r2SCAN on HSE06 geometries gives an Al vacancy complexed with Al-site Mg in theta-Al2O3 (charge -1, spin 3/2, on the Al site with 4 O at a mean 1.77 Å and the Al site with 6 O at a mean 1.93 Å, about Cs symmetry, nucleus: Al with 6 O at 1.80 to 1.99 Å, part of the defect, 6.25 Å from the atom with the most spin) (remark: the ground state is unsure) a ²⁷Al quadrupolar coupling constant of -7.21 MHz and a spin density integrated over the atom's Voronoi cell of -0.003 electrons.
r2SCAN on HSE06 geometries predicts that Al-site Zn complexed with Al-site Ga in wurtzite AlN (P6_3mc, hexagonal) (charge +1, spin 1, about Cs symmetry, nucleus: Al with 4 N at 1.87 to 1.91 Å, 1.91 Å from the atom with the most spin) has a ²⁷Al quadrupolar coupling constant of 3.87 MHz and a spin density integrated over the atom's Voronoi cell of -0.002 electrons.